When the (1 0 0) AlGa2NP2 surface (space group Imm2, #44) (film thickness 5.5 Å) is calculated with revPBE (remark: doubtful: it includes the strain energy of another functional's geometry), the surface energy per unit area is 0.85 J/m2.

We ran PBE on the (1 0 1) La2O2Te surface (space group I4/mmm, #139) (film thickness 7.9 Å) and found that its average nearest-neighbor distance is 2.501 Å, its film thickness measured between the outermost atomic centers is 6.099 Å and its min. internuclear distance is 2.239 Å.

We ran PBE on the (11-20) MgO2Zn surface (space group P3m1, #156) (film thickness 6.6 Å) and found that its average nearest-neighbor distance is 1.924 Å, its film thickness measured between the outermost atomic centers is 5.014 Å and its min. internuclear distance is 1.882 Å.

When the V_{O}⁰ defect (site 1 of 3) in O2Si (space group I-4m2, #119) (30-atom cell, O-rich growth conditions) is calculated with SevenNet-0+D3(BJ) (machine-learned potential), the energy of formation is 5.79 eV.

We ran r²SCAN on AlInK2Te4 (space group I-42m, #121) and found that its calculated E_gap is 1.70 eV.

We ran PBEsol on the (1 1 0) diamond cubic Si surface (H-capped slab of thickness 5.8 Å) and found that its electron affinity χ is 3.44 eV.

We ran optB88-vdW on C6Hf5Nb (space group C2/m, #12) and found that its mean density of states in a window of roughly ±0.4 eV centred on E_F is 0.184 states/eV per atom.

When a sheet of BiSbTe3 (space group C2/m, #12) (layer count 2) is calculated with PBE+D3, the ionization potential (IP) is 4.97 eV.

We ran PET-OMat-S (machine-learned potential) on AlAs3Ga2 (space group Pm, #6) and found that its bulk modulus B is 62 GPa.

We ran PET-OMAD-S (machine-learned potential) on AlAsGaP (space group Pm, #6) and found that its bulk modulus B is 73 GPa.

We ran PBEsol on the Al_{Ga} defect in GaIn3P4 (space group Amm2, #38) (1/4 substitution) and found that its unit cell dimension a is 4.077 Å, its length of lattice vector b is 8.168 Å, its c is 11.55 Å, its mean distance between the dopant and its 4 nearest neighbours is 2.413 Å and its relative change in volume per atom is 0.034 %.

We ran PBEsol on IrPd2Rh (space group C2/m, #12) and found that its unit cell dimension a is 8.994 Å, its length of lattice vector b is 2.715 Å, its c is 4.703 Å, its density is 14.92 g/cm³, its average nearest-neighbor distance is 2.700 Å and its interaxial angle β in the conventional cell is 100.0 deg.